formula  symmetry  case  measured  method  remark  surface energy [J/m2]
braggite PdPt₃S₄(101) surface  -  -  -  r²SCAN+rVV10  -  1.4
ThHfSb(001) surface  I4/mmm, #139  -  -  r2SCAN  -  1.0
SrRhGe(101) surface  Pnma, #62  -  -  r2SCAN  -  0.8
CsLi₃Pt₆(0001) surface  P6̄2m, #189  -  -  PBE  -  0.3
half-Heusler MgPtSb  F-43m  (331) surface  -  r²SCAN+rVV10  -  1.2
ThNi₂(101̄1) surface  P6/mmm, #191  spin-unpolarized  -  PBE  -  1.2
Ti₂Rh(101) surface  I4/mmm, #139  -  -  PBE  -  2.2
SrLaNi₄(100) surface  F4̄3m, #216  spin-unpolarized  -  r²SCAN+rVV10  -  1.1
ReP2  C2/m  (20-1) surface  -  r2SCAN  -  0.9
body-centered cubic Ta(110) surface  -  -  Ta (bcc, Im-3m): mean surface energy 2.8 J/m²  r2SCAN  -  2.6
RbTlF2  P4/nmm  (113) surface  -  r²SCAN+rVV10  perhaps lowered by a distortion  0.3
Ba₂Pd₂H(111) surface  Amm2, #38  -  -  r2SCAN  -  0.3